Relaxed structures from a DFT study of CH3OH adsorbed on Ru(10-15) precovered with 2.2 tmm per nm²

They can include metastable forms and reference structures, such as a clean host or a free molecule. Learned potentials proposed many of the starting structures, and made any amorphous part.

A slab (C13H22ORu80), relaxed in rev-vdW-DF2 with the first 40 atoms held:
116
Lattice="12.5651 0 0 -1.1695 10.7792 0 0 0 25" pbc="T T F"
Ru 6.883 0.747 6
Ru 6.591 3.442 6
Ru 6.299 6.136 6
Ru 6.006 8.831 6
Ru 0.308 0.034 6.134
Ru 0.016 2.728 6.134
Ru -0.276 5.423 6.134
Ru -0.569 8.118 6.134
Ru 4.544 1.856 6.803
Ru 4.252 4.551 6.803
Ru 3.96 7.246 6.803
Ru 3.667 9.941 6.803
Ru 10.535 1.143 6.937
Ru 10.242 3.838 6.937
Ru 9.95 6.533 6.937
Ru 9.657 9.227 6.937
Ru 2.498 0.271 7.607
Ru 2.205 2.966 7.607
Ru 1.913 5.661 7.607
Ru 1.621 8.355 7.607
Ru 8.196 2.252 7.741
Ru 7.903 4.947 7.741
Ru 7.611 7.642 7.741
Ru 7.318 10.337 7.741
Ru 0.159 1.381 8.411
Ru -0.134 4.075 8.411
Ru -0.426 6.77 8.411
Ru -0.718 9.465 8.411
Ru 6.149 0.667 8.544
Ru 5.857 3.362 8.544
Ru 5.564 6.057 8.544
Ru 5.272 8.752 8.544
Ru 10.385 2.49 9.214
Ru 10.092 5.185 9.214
Ru 9.8 7.88 9.214
Ru 9.508 10.574 9.214
Ru 3.81 1.777 9.348
Ru 3.518 4.471 9.348
Ru 3.225 7.166 9.348
Ru 2.933 9.861 9.348
Ru 8.369 0.891 10.026
Ru 8.051 3.599 10.014
Ru 7.746 6.289 10.008
Ru 7.477 9.001 10.019
Ru 1.761 0.192 10.132
Ru 1.465 2.884 10.124
Ru 1.187 5.581 10.124
Ru 0.879 8.283 10.12
Ru 5.994 2.019 10.786
Ru 5.719 4.712 10.79
Ru 5.41 7.399 10.793
Ru 5.119 10.099 10.783
Ru 11.679 3.991 10.943
Ru 11.388 6.699 10.938
Ru 11.099 9.382 10.926
Ru 11.966 1.295 10.959
Ru 3.924 0.425 11.599
Ru 3.639 3.117 11.636
Ru 3.351 5.825 11.644
Ru 3.048 8.506 11.596
Ru 9.621 2.421 11.724
Ru 9.355 5.108 11.704
Ru 9.069 7.758 11.674
Ru 8.726 10.468 11.873
Ru 1.59 1.528 12.336
Ru 1.31 4.263 12.323
Ru 0.979 6.895 12.324
Ru 0.738 9.643 12.413
Ru 7.53 0.871 12.457
Ru 7.235 3.504 12.473
Ru 6.937 6.206 12.471
Ru 6.71 8.884 12.495
Ru 11.656 5.372 13.123
Ru 11.285 8.031 13.109
Ru 11.045 10.738 13.141
Ru 5.292 1.931 13.239
Ru 11.879 2.689 13.175
Ru 4.698 7.327 13.246
Ru 4.999 4.646 13.258
Ru 4.392 10.023 13.294
C 8.327 9.92 13.987
H 7.532 9.12 14.248
H 9.139 0.061 14.481
C 1.465 9.746 14.517
H 9.37 3.369 14.558
H 9.102 7.351 14.588
C 9.611 9.462 14.603
C 9.934 8.055 14.725
C 10.318 2.86 14.758
C 2.907 9.867 14.822
H 1.056 8.813 14.939
H 0.916 10.605 14.93
C 4.733 0.379 15.009
H 4.039 1.252 15.014
H 3.27 7.73 14.972
C 3.793 8.714 14.989
H 10.198 1.857 15.162
C 0.131 2.998 15.208
C 11.429 3.675 15.169
C 11.302 5.128 15.192
C 10.489 10.437 15.193
H 6.033 3.65 15.306
H 1.032 3.601 15.356
O 5.523 4.483 15.446
H 10.291 5.482 15.432
H 7.293 5.621 15.526
H 11.214 0.557 15.618
H 0.184 1.992 15.625
H 10.582 7.808 15.581
H 5.505 0.443 15.784
H -0.482 5.66 15.751
H 4.551 8.783 15.779
H 11.316 10.035 15.792
C 6.372 5.451 16.107
H 5.803 6.386 16.157
H 6.608 5.095 17.12

A slab (C13H22ORu80), relaxed in rev-vdW-DF2 with the first 40 atoms held:
116
Lattice="12.5651 0 0 -1.1695 10.7792 0 0 0 25" pbc="T T F"
Ru 6.883 0.747 6
Ru 6.591 3.442 6
Ru 6.299 6.136 6
Ru 6.006 8.831 6
Ru 0.308 0.034 6.134
Ru 0.016 2.728 6.134
Ru -0.276 5.423 6.134
Ru -0.569 8.118 6.134
Ru 4.544 1.856 6.803
Ru 4.252 4.551 6.803
Ru 3.96 7.246 6.803
Ru 3.667 9.941 6.803
Ru 10.535 1.143 6.937
Ru 10.242 3.838 6.937
Ru 9.95 6.533 6.937
Ru 9.657 9.227 6.937
Ru 2.498 0.271 7.607
Ru 2.205 2.966 7.607
Ru 1.913 5.661 7.607
Ru 1.621 8.355 7.607
Ru 8.196 2.252 7.741
Ru 7.903 4.947 7.741
Ru 7.611 7.642 7.741
Ru 7.318 10.337 7.741
Ru 0.159 1.381 8.411
Ru -0.134 4.075 8.411
Ru -0.426 6.77 8.411
Ru -0.718 9.465 8.411
Ru 6.149 0.667 8.544
Ru 5.857 3.362 8.544
Ru 5.564 6.057 8.544
Ru 5.272 8.752 8.544
Ru 10.385 2.49 9.214
Ru 10.092 5.185 9.214
Ru 9.8 7.88 9.214
Ru 9.508 10.574 9.214
Ru 3.81 1.777 9.348
Ru 3.518 4.471 9.348
Ru 3.225 7.166 9.348
Ru 2.933 9.861 9.348
Ru 8.358 0.911 10.013
Ru 8.08 3.591 10.029
Ru 7.762 6.288 10.015
Ru 7.459 8.979 10.02
Ru 1.758 0.196 10.118
Ru 1.476 2.895 10.12
Ru 1.172 5.592 10.109
Ru 0.886 8.276 10.12
Ru 6 2.014 10.785
Ru 5.705 4.706 10.807
Ru 5.416 7.402 10.767
Ru 5.12 10.092 10.788
Ru 11.961 1.299 10.948
Ru 11.671 3.974 10.94
Ru 11.386 6.681 10.903
Ru 11.094 9.405 10.929
Ru 3.912 0.414 11.633
Ru 3.341 5.817 11.63
Ru 3.048 8.511 11.604
Ru 3.636 3.126 11.65
Ru 9.047 7.795 11.735
Ru 8.782 10.465 11.678
Ru 9.34 5.112 11.752
Ru 9.596 2.373 11.872
Ru 1.568 1.566 12.339
Ru 1.293 4.226 12.31
Ru 0.702 9.654 12.317
Ru 0.982 6.952 12.388
Ru 7.562 0.82 12.467
Ru 7.225 3.543 12.473
Ru 6.955 6.174 12.468
Ru 6.663 8.874 12.534
Ru 11.957 2.702 13.144
Ru 11.561 5.367 13.129
Ru 11.21 8.072 13.099
Ru 11.051 10.775 13.112
Ru 5.301 1.933 13.206
Ru 4.65 7.289 13.246
Ru 5.008 4.601 13.269
Ru 4.337 10.032 13.261
C 9.168 1.834 13.993
H 8.466 0.963 14.235
H 2.787 4.055 14.383
H 8.713 2.725 14.462
C 1.386 7.199 14.537
C 10.489 1.569 14.631
H 1.811 8.196 14.713
C 7.055 8.822 14.681
C 11.044 0.242 14.846
H 2.066 6.391 14.831
H 7.701 7.964 14.91
H 9.177 10.185 14.903
O 3.535 4.293 15
C 0.009 7.036 14.976
H 7.508 9.775 14.963
C 11.169 2.718 15.143
C 5.675 8.701 15.121
C -0.513 5.705 15.19
C -0.834 8.194 15.168
H 10.566 3.606 15.338
C 5.112 7.39 15.323
C 4.894 9.909 15.314
H 3.83 2.235 15.35
H -0.314 9.126 15.414
H 0.223 4.951 15.489
H 6.635 0.013 15.629
H 11.799 0.211 15.65
H 5.817 6.602 15.609
H 10.809 8.035 15.743
H 11.995 2.554 15.845
H 11.118 5.66 15.766
C 3.733 3.19 15.906
H 4.149 7.34 15.851
H 3.955 9.785 15.873
H 4.657 3.39 16.461
H 2.882 3.12 16.601

A slab (C13H22ORu80), relaxed in rev-vdW-DF2 with the first 40 atoms held:
116
Lattice="12.5651 0 0 -1.1695 10.7792 0 0 0 25" pbc="T T F"
Ru 6.883 0.747 6
Ru 6.591 3.442 6
Ru 6.299 6.136 6
Ru 6.006 8.831 6
Ru 0.308 0.034 6.134
Ru 0.016 2.728 6.134
Ru -0.276 5.423 6.134
Ru -0.569 8.118 6.134
Ru 4.544 1.856 6.803
Ru 4.252 4.551 6.803
Ru 3.96 7.246 6.803
Ru 3.667 9.941 6.803
Ru 10.535 1.143 6.937
Ru 10.242 3.838 6.937
Ru 9.95 6.533 6.937
Ru 9.657 9.227 6.937
Ru 2.498 0.271 7.607
Ru 2.205 2.966 7.607
Ru 1.913 5.661 7.607
Ru 1.621 8.355 7.607
Ru 8.196 2.252 7.741
Ru 7.903 4.947 7.741
Ru 7.611 7.642 7.741
Ru 7.318 10.337 7.741
Ru 0.159 1.381 8.411
Ru -0.134 4.075 8.411
Ru -0.426 6.77 8.411
Ru -0.718 9.465 8.411
Ru 6.149 0.667 8.544
Ru 5.857 3.362 8.544
Ru 5.564 6.057 8.544
Ru 5.272 8.752 8.544
Ru 10.385 2.49 9.214
Ru 10.092 5.185 9.214
Ru 9.8 7.88 9.214
Ru 9.508 10.574 9.214
Ru 3.81 1.777 9.348
Ru 3.518 4.471 9.348
Ru 3.225 7.166 9.348
Ru 2.933 9.861 9.348
Ru 8.334 0.905 10.003
Ru 8.051 3.605 10.016
Ru 7.777 6.309 10.031
Ru 7.479 8.985 10.019
Ru 1.757 0.185 10.133
Ru 1.475 2.884 10.122
Ru 1.179 5.581 10.123
Ru 0.885 8.278 10.121
Ru 5.998 2.018 10.782
Ru 5.716 4.709 10.794
Ru 5.41 7.404 10.785
Ru 5.116 10.103 10.796
Ru 11.972 1.304 10.95
Ru 11.376 6.707 10.945
Ru 11.098 9.384 10.925
Ru 11.679 3.991 10.952
Ru 3.92 0.423 11.599
Ru 3.644 3.117 11.638
Ru 3.348 5.822 11.638
Ru 3.052 8.506 11.595
Ru 9.609 2.417 11.721
Ru 9.367 5.104 11.714
Ru 8.76 10.527 11.682
Ru 9.022 7.797 11.865
Ru 1.579 1.536 12.327
Ru 1.317 4.261 12.318
Ru 0.992 6.898 12.333
Ru 0.739 9.614 12.41
Ru 7.55 0.844 12.463
Ru 7.234 3.496 12.477
Ru 6.921 6.178 12.466
Ru 6.7 8.904 12.491
Ru 11.692 5.354 13.141
Ru 11.32 8.032 13.149
Ru 11.002 10.724 13.095
Ru 5.303 1.926 13.238
Ru 11.872 2.665 13.172
Ru 4.688 7.322 13.244
Ru 4.986 4.64 13.262
Ru 4.396 10.021 13.299
C 8.496 8.163 13.978
H 7.556 8.778 14.25
H 8.346 7.176 14.448
H 9.879 0.005 14.54
C 1.46 9.7 14.515
C 9.662 8.858 14.596
H 9.452 3.236 14.698
C 9.688 10.305 14.685
C 2.899 9.859 14.821
C 10.406 2.724 14.851
H 1.083 8.757 14.935
H 0.885 10.542 14.933
C 4.701 0.383 15.004
H 3.993 1.241 14.993
H 3.29 7.729 14.989
C 3.801 8.719 14.997
H 10.326 1.715 15.241
C 0.228 2.816 15.189
C 11.543 3.518 15.208
C 11.429 4.97 15.211
C 10.692 8.083 15.213
H 1.153 3.384 15.317
H 5.831 3.58 15.371
O 5.419 4.471 15.473
H 10.418 5.294 15.489
H 0.258 1.797 15.584
H 7.344 5.306 15.624
H 10.435 7.092 15.575
H 10.233 10.689 15.565
H 5.467 0.464 15.784
H -0.351 5.515 15.751
H 11.413 8.624 15.839
H 4.558 8.802 15.787
H 5.961 6.365 16.047
C 6.365 5.348 16.128
H 6.46 5.059 17.185

A slab (C13H22ORu80), relaxed in rev-vdW-DF2 with the first 40 atoms held:
116
Lattice="12.5651 0 0 -1.1695 10.7792 0 0 0 25" pbc="T T F"
Ru 6.883 0.747 6
Ru 6.591 3.442 6
Ru 6.299 6.136 6
Ru 6.006 8.831 6
Ru 0.308 0.034 6.134
Ru 0.016 2.728 6.134
Ru -0.276 5.423 6.134
Ru -0.569 8.118 6.134
Ru 4.544 1.856 6.803
Ru 4.252 4.551 6.803
Ru 3.96 7.246 6.803
Ru 3.667 9.941 6.803
Ru 10.535 1.143 6.937
Ru 10.242 3.838 6.937
Ru 9.95 6.533 6.937
Ru 9.657 9.227 6.937
Ru 2.498 0.271 7.607
Ru 2.205 2.966 7.607
Ru 1.913 5.661 7.607
Ru 1.621 8.355 7.607
Ru 8.196 2.252 7.741
Ru 7.903 4.947 7.741
Ru 7.611 7.642 7.741
Ru 7.318 10.337 7.741
Ru 0.159 1.381 8.411
Ru -0.134 4.075 8.411
Ru -0.426 6.77 8.411
Ru -0.718 9.465 8.411
Ru 6.149 0.667 8.544
Ru 5.857 3.362 8.544
Ru 5.564 6.057 8.544
Ru 5.272 8.752 8.544
Ru 10.385 2.49 9.214
Ru 10.092 5.185 9.214
Ru 9.8 7.88 9.214
Ru 9.508 10.574 9.214
Ru 3.81 1.777 9.348
Ru 3.518 4.471 9.348
Ru 3.225 7.166 9.348
Ru 2.933 9.861 9.348
Ru 8.373 0.891 10.031
Ru 8.055 3.6 10.011
Ru 7.75 6.289 10.022
Ru 7.48 9.001 10.024
Ru 1.774 0.202 10.121
Ru 1.459 2.888 10.112
Ru 1.185 5.582 10.118
Ru 0.887 8.279 10.111
Ru 6.009 2.012 10.79
Ru 5.711 4.712 10.768
Ru 5.416 7.401 10.791
Ru 5.115 10.1 10.8
Ru 11.681 3.989 10.941
Ru 11.393 6.701 10.941
Ru 11.089 9.383 10.935
Ru 11.968 1.296 10.971
Ru 3.624 3.123 11.628
Ru 3.342 5.817 11.605
Ru 3.053 8.508 11.633
Ru 3.939 0.415 11.65
Ru 9.622 2.421 11.727
Ru 9.355 5.108 11.702
Ru 9.078 7.767 11.672
Ru 8.729 10.461 11.878
Ru 1.617 1.52 12.329
Ru 1.306 4.261 12.317
Ru 0.994 6.913 12.33
Ru 0.689 9.649 12.325
Ru 7.512 0.845 12.47
Ru 7.25 3.491 12.458
Ru 6.948 6.184 12.541
Ru 6.674 8.913 12.484
Ru 11.658 5.38 13.123
Ru 11.369 8.061 13.104
Ru 5.306 1.944 13.213
Ru 11.888 2.697 13.174
Ru 11.096 10.75 13.151
Ru 4.926 4.569 13.253
Ru 4.63 7.319 13.256
Ru 4.412 10.055 13.274
C 8.439 9.927 14.023
H 7.668 9.114 14.247
H 9.22 0.061 14.502
H 2.283 9.316 14.52
H 9.399 3.425 14.574
C 9.739 9.528 14.65
C 7.297 6.123 14.7
H 9.399 7.376 14.71
C 10.343 2.907 14.766
C 10.159 8.149 14.804
H 7.941 5.269 14.947
H 7.737 7.077 15.003
O 3.009 9.773 15.018
H 3.101 0.803 15.064
C 5.913 5.997 15.132
H 10.207 1.908 15.175
C 0.165 3.037 15.19
C 11.463 3.714 15.169
C 11.346 5.168 15.199
C 10.568 10.55 15.224
H 1.066 3.645 15.323
C 5.351 4.686 15.344
C 5.139 7.207 15.312
H 10.346 5.529 15.467
H 11.258 0.662 15.62
H 0.232 2.033 15.61
H 10.853 7.976 15.641
H 5.706 8.095 15.621
C 3.621 0.111 15.748
H 6.057 3.908 15.655
H -0.419 5.693 15.737
H 4.181 7.101 15.841
H 11.413 10.2 15.83
H 4.386 4.648 15.867
H 4.464 0.619 16.232
H 1.753 10.516 16.512

A slab (C13H22ORu80), relaxed in rev-vdW-DF2 with the first 40 atoms held:
116
Lattice="12.5651 0 0 -1.1695 10.7792 0 0 0 25" pbc="T T F"
Ru 6.883 0.747 6
Ru 6.591 3.442 6
Ru 6.299 6.136 6
Ru 6.006 8.831 6
Ru 0.308 0.034 6.134
Ru 0.016 2.728 6.134
Ru -0.276 5.423 6.134
Ru -0.569 8.118 6.134
Ru 4.544 1.856 6.803
Ru 4.252 4.551 6.803
Ru 3.96 7.246 6.803
Ru 3.667 9.941 6.803
Ru 10.535 1.143 6.937
Ru 10.242 3.838 6.937
Ru 9.95 6.533 6.937
Ru 9.657 9.227 6.937
Ru 2.498 0.271 7.607
Ru 2.205 2.966 7.607
Ru 1.913 5.661 7.607
Ru 1.621 8.355 7.607
Ru 8.196 2.252 7.741
Ru 7.903 4.947 7.741
Ru 7.611 7.642 7.741
Ru 7.318 10.337 7.741
Ru 0.159 1.381 8.411
Ru -0.134 4.075 8.411
Ru -0.426 6.77 8.411
Ru -0.718 9.465 8.411
Ru 6.149 0.667 8.544
Ru 5.857 3.362 8.544
Ru 5.564 6.057 8.544
Ru 5.272 8.752 8.544
Ru 10.385 2.49 9.214
Ru 10.092 5.185 9.214
Ru 9.8 7.88 9.214
Ru 9.508 10.574 9.214
Ru 3.81 1.777 9.348
Ru 3.518 4.471 9.348
Ru 3.225 7.166 9.348
Ru 2.933 9.861 9.348
Ru 8.354 0.915 10.016
Ru 8.073 3.589 10.034
Ru 7.758 6.295 10.016
Ru 7.459 8.984 10.002
Ru 1.756 0.19 10.117
Ru 1.474 2.889 10.125
Ru 1.172 5.583 10.12
Ru 0.887 8.282 10.127
Ru 5.994 2.014 10.789
Ru 5.7 4.709 10.802
Ru 5.416 7.404 10.788
Ru 5.117 10.097 10.793
Ru 11.968 1.295 10.94
Ru 11.388 6.68 10.936
Ru 11.11 9.393 10.931
Ru 11.67 3.987 10.968
Ru 3.922 0.423 11.596
Ru 3.641 3.12 11.649
Ru 3.346 5.821 11.631
Ru 3.054 8.514 11.601
Ru 9.342 5.112 11.72
Ru 9.065 7.812 11.706
Ru 8.774 10.456 11.676
Ru 9.608 2.391 11.855
Ru 1.569 1.573 12.333
Ru 1.302 4.21 12.332
Ru 1.006 6.932 12.321
Ru 0.734 9.61 12.404
Ru 7.584 0.83 12.491
Ru 7.186 3.535 12.474
Ru 6.926 6.22 12.479
Ru 6.678 8.877 12.461
Ru 11.319 8.053 13.11
Ru 10.996 10.737 13.11
Ru 5.28 1.938 13.245
Ru 11.972 2.654 13.154
Ru 11.593 5.38 13.183
Ru 4.729 7.34 13.244
Ru 5.011 4.649 13.275
Ru 4.403 10.025 13.298
C 9.215 1.857 13.983
H 8.417 1.063 14.245
H 2.753 5.143 14.368
H 8.86 2.782 14.468
H 8.994 6.004 14.485
C 1.474 9.638 14.509
C 10.491 1.398 14.605
H 8.808 10.068 14.593
C 9.952 5.521 14.701
C 9.642 10.771 14.721
C 2.908 9.837 14.824
H 1.136 8.67 14.907
C 4.683 0.377 14.99
H 3.955 1.215 14.955
O 3.483 4.86 14.983
H 3.344 7.721 15.028
C 3.828 8.722 15.012
H 0.867 10.442 14.954
H 9.851 4.518 15.109
C 11.023 6.369 15.149
C 11.369 2.37 15.199
H 2.481 3.028 15.227
C 10.855 7.817 15.154
C -0.262 5.724 15.252
H 9.824 8.144 15.338
H 0.61 6.355 15.452
H 10.924 3.274 15.612
H 10.298 10.521 15.572
H -0.203 4.724 15.683
H 5.437 0.49 15.779
H 12.184 1.966 15.812
C 2.998 3.794 15.829
H 11.59 8.376 15.75
H 4.61 8.828 15.773
H 3.872 3.361 16.329
H 2.308 4.21 16.58

A slab (C12H18Ru80), relaxed in rev-vdW-DF2 with the first 40 atoms held:
110
Lattice="12.5651 0 0 -1.1695 10.7792 0 0 0 25" pbc="T T F"
Ru 6.883 0.747 6
Ru 6.591 3.442 6
Ru 6.299 6.136 6
Ru 6.006 8.831 6
Ru 0.308 0.034 6.134
Ru 0.016 2.728 6.134
Ru -0.276 5.423 6.134
Ru -0.569 8.118 6.134
Ru 4.544 1.856 6.803
Ru 4.252 4.551 6.803
Ru 3.96 7.246 6.803
Ru 3.667 9.941 6.803
Ru 10.535 1.143 6.937
Ru 10.242 3.838 6.937
Ru 9.95 6.533 6.937
Ru 9.657 9.227 6.937
Ru 2.498 0.271 7.607
Ru 2.205 2.966 7.607
Ru 1.913 5.661 7.607
Ru 1.621 8.355 7.607
Ru 8.196 2.252 7.741
Ru 7.903 4.947 7.741
Ru 7.611 7.642 7.741
Ru 7.318 10.337 7.741
Ru 0.159 1.381 8.411
Ru -0.134 4.075 8.411
Ru -0.426 6.77 8.411
Ru -0.718 9.465 8.411
Ru 6.149 0.667 8.544
Ru 5.857 3.362 8.544
Ru 5.564 6.057 8.544
Ru 5.272 8.752 8.544
Ru 10.385 2.49 9.214
Ru 10.092 5.185 9.214
Ru 9.8 7.88 9.214
Ru 9.508 10.574 9.214
Ru 3.81 1.777 9.348
Ru 3.518 4.471 9.348
Ru 3.225 7.166 9.348
Ru 2.933 9.861 9.348
Ru 8.355 0.911 10.014
Ru 8.081 3.591 10.026
Ru 7.764 6.289 10.012
Ru 7.458 8.98 10.018
Ru 1.76 0.196 10.117
Ru 1.476 2.894 10.121
Ru 1.17 5.588 10.113
Ru 0.888 8.275 10.119
Ru 5.999 2.016 10.79
Ru 5.713 4.707 10.796
Ru 5.418 7.405 10.766
Ru 5.118 10.092 10.788
Ru 11.96 1.297 10.945
Ru 11.675 3.973 10.944
Ru 11.386 6.682 10.901
Ru 11.093 9.404 10.928
Ru 3.915 0.417 11.635
Ru 3.336 5.823 11.628
Ru 3.051 8.51 11.605
Ru 3.629 3.12 11.652
Ru 9.044 7.793 11.738
Ru 8.779 10.466 11.678
Ru 9.345 5.111 11.751
Ru 9.593 2.376 11.875
Ru 1.564 1.559 12.336
Ru 1.308 4.221 12.319
Ru 0.702 9.651 12.315
Ru 0.982 6.948 12.382
Ru 7.558 0.82 12.469
Ru 7.229 3.545 12.47
Ru 6.967 6.184 12.464
Ru 6.665 8.88 12.533
Ru 11.952 2.697 13.14
Ru 11.551 5.365 13.125
Ru 11.214 8.069 13.099
Ru 11.048 10.771 13.109
Ru 5.282 1.962 13.218
Ru 4.998 4.616 13.219
Ru 4.656 7.268 13.252
Ru 4.336 10.033 13.26
C 9.165 1.825 13.994
H 8.466 0.952 14.233
H 8.71 2.712 14.468
C 1.409 7.145 14.525
C 10.489 1.559 14.631
H 1.861 8.126 14.716
C 7.056 8.825 14.679
C 11.046 0.233 14.846
H 2.068 6.31 14.793
H 7.706 7.971 14.907
H 9.183 10.174 14.907
C 0.03 7.005 14.967
H 7.506 9.78 14.959
C 11.167 2.709 15.141
C 5.676 8.7 15.118
C -0.507 5.681 15.183
C -0.796 8.175 15.159
H 10.563 3.595 15.337
C 5.12 7.387 15.333
C 4.893 9.906 15.31
H -0.262 9.1 15.401
H 0.221 4.918 15.477
H 6.63 0.011 15.626
H 11.805 0.205 15.645
H 5.831 6.609 15.632
H 10.85 8.028 15.745
H 12 2.549 15.835
H 11.124 5.646 15.76
H 4.162 7.344 15.87
H 3.952 9.782 15.867
